Computed values

With r2SCAN, we obtain for the substitutional Ti-Cl pair (both on Cu sites) in cubic Cu (copper) [Fm-3m] (108-site supercell, pair separation 2.35 Å, lattice-site separation 2.53 Å, 4 common host neighbors) (remark: this method missed its lab check on indium's pairs in Cu and Ag) a binding energy of the complex (positive if association is favoured) of 0.242 eV.